Simulation summary

With DFT-r2SCAN, we obtain for CrPd₅Cu₄ [#123] an average Bader charge of Cr of 0.91 e, an average Bader charge of Pd of -0.38 e and an average Bader charge of Cu of 0.24 e.

Calculations on Na₄NiF₆ [#167] with r²SCAN+U yield an average spin moment per Ni atom including induced moments of 2 μ_B.

Calculations on Ba₂CaAl₂Ge₂ [#71] with DFT-r2SCAN yield an unscreened free-carrier plasma energy ħω_p of 2.10 eV, a minimum unscreened ħω_p over polarizations of 0.71 eV, a lowest plasmon energy ħω_pl of 10.77 eV, a solar absorptance of an opaque sample of 57 %, a T_vis of a 10 nm film of 28 % and a width of the photon-energy range with hyperbolic dispersion of 0.22 eV.

Calculations on La₂CuPtO₆ [#11] with DFT-r2SCAN yield a dE_g/dP of 3.2 meV/GPa, a calculated volumetric deformation potential of the energy gap of -0.51 eV, a volume dependence of the magnetic moment, ∂ln m/∂ln V of 0.35 and a bulk modulus −V(∂P/∂V) of 157 GPa.